{"formula": "amorphous ternary oxide containing gallium and zinc in a mole ratio of 1 to 2", "case": "Zn atom (neighbours O at 1.95, 1.97, 1.97, 2.12 and 2.37 Å; nearest metal Zn at 2.69 Å; 4.79 Å from the defect) at an O vacancy holding one H (charge 0; as H on metal; the missing O was bonded to 1 Ga and 2 Zn; nearest metals Zn at 1.2 Å, Ga at 1.7 Å, Zn at 2.5 Å, Zn at 3.3 Å and Ga at 3.4 Å)", "xc": "HSE06 on r2SCAN geometries", "remark": "not checked against measurements; a learned potential made the glass; it may ionize in a larger cell; the isotropic part lacks core polarization; this form is never the stable one in HSE06", "⁶⁷Zn isotropic hyperfine parameter A_iso [MHz]": 15.9, "⁶⁷Zn hyperfine principal value (smallest in magnitude) [MHz]": 14.9, "⁶⁷Zn hyperfine principal value (intermediate in magnitude) [MHz]": 15.1, "largest-magnitude principal component of the zinc-67 hyperfine interaction [MHz]": 17.6}
{"formula": "amorphous ternary oxide containing gallium and zinc in a mole ratio of 1 to 5", "case": "Zn atom (neighbours O at 1.97, 2.00 and 2.04 Å; H at 1.67 Å; nearest metal Zn at 2.83 Å; 1.67 Å from the defect) at an O vacancy holding one H (charge 0; as H on metal; the missing O was bonded to 1 Ga and 2 Zn; nearest metals Ga at 1.8 Å, Zn at 1.9 Å, Zn at 1.9 Å, Zn at 3.2 Å and Zn at 3.3 Å)", "xc": "LAK on r2SCAN geometries", "remark": "not checked against measurements; a learned potential made the glass; it may ionize in a larger cell; the isotropic part lacks core polarization; this form is never the stable one in HSE06", "⁶⁷Zn isotropic hyperfine parameter A_iso [MHz]": -13.5, "⁶⁷Zn hyperfine principal value (smallest in magnitude) [MHz]": -9.9, "⁶⁷Zn hyperfine principal value (intermediate in magnitude) [MHz]": -14.7, "largest-magnitude principal component of the zinc-67 hyperfine interaction [MHz]": -16.0}